According to DFT-r2SCAN, Ru₅Ir₃B₄ [P6̄m2] has a density of 13.61 g cm⁻³, a signed distance to the hull of all other phases (positive above) of 56 meV per atom, a cohesive energy E_c of 6.66 eV atom⁻¹ and a density of states at the Fermi level of 0.52 per eV per atom.

At the DFT-r2SCAN level, Zn₃(BO₃)₂ [Pnnm] shows a density of 4.99 g cm⁻³, a signed distance to the hull of all other phases (positive above) of 56 meV per atom and a cohesive energy E_c of 5.09 eV atom⁻¹.